Simulation summary

We ran DFT-HSE06 on the (010) surface of TiSiC2 (Pmc21) (11.9 Å film) and found that its mean NN distance is 1.908 angstrom, its distance between the top and bottom atomic planes of the slab is 9.647 angstrom and its separation of the closest pair of atoms is 1.870 angstrom.